According to HSE03, Sn2GeTe4 (P-1) has an electronic density of states near the Fermi level (within about 0.4 eV) of 0.345 states/eV per atom.
At the SG4 level, CuNi$_{5}$Sb$_{2}$ (I4/mmm, No. 139) shows an electronic density of states near the Fermi level (within about 0.4 eV) of 0.767 states/eV per atom and a formation energy referenced to the Pm$\bar{3}$m phases of Ni$_{3}$Sb and Cu$_{3}$Sb of 11.51 meV per atom.
According to DFT (LDA), ordered Sn$_{0.5}$Si$_{2}$Ge$_{1.5}$C (Cm, No. 8) has an electronic density of states near the Fermi level (within about 0.4 eV) of 0.144 states/eV per atom.
At the DFT (r2SCAN) level, Hg substituting for Zn in Zr$_{2}$Cu$_{2}$Zn (P4/mbm, No. 127) (1 of 6 replaced) shows an electronic density of states near the Fermi level (within about 0.4 eV) of 0.817 states/eV per atom.
According to DFT-PBEsol, Li substituting for Zn in Ag$_{5}$ZnSb (P4/mmm, No. 123) (1 of 4 replaced) has an electronic density of states near the Fermi level (within about 0.4 eV) of 0.347 states/eV per atom.
According to DFT (r2SCAN), Al substituting for Nb in Nb3S4 (P63/m) (1 in 12) has an electronic density of states near the Fermi level (within about 0.4 eV) of 0.295 states/eV per atom.
According to DFT (r2SCAN), Ti$_{2}$ZrMoSe$_{3}$S$_{5}$ (Cm, No. 8) has an electronic density of states near the Fermi level (within about 0.4 eV) of 0.304 states/eV per atom, a spin polarization ratio near the Fermi energy of 66.24 % and a maximum spin magnetic moment on a single atom of 1.401 Bohr magnetons.
According to DFT (r2SCAN), a neutral He interstitial in Zn3Ga3Al (R-3) (28-atom cell) has an electronic density of states near the Fermi level (within about 0.4 eV) of 0.267 states/eV per atom.